{"compound": "c-BAs", "system": "interstitial Cl diffusion, path: the lowest for long-range travel, charge -1", "method": "r²SCAN", "remark": "not checked against measurements", "lowest principal value of the saddle's elastic dipole less the ground state's orientation average (positive if it expands the crystal) [eV]": -13.0, "middle principal value of the saddle's elastic dipole less the ground state's orientation average (positive if it expands the crystal) [eV]": 4.6, "highest principal value of the saddle's elastic dipole less the ground state's orientation average (positive if it expands the crystal) [eV]": 5.4}